Calculations on Al5BN6 (P-62m) with rVV10 (remark: doubtful: the cell and its end members may not have kept one structure) yield an excess enthalpy over a mechanical mixture of P-6m2 BN and P-6m2 AlN of 123.1 meV per atom.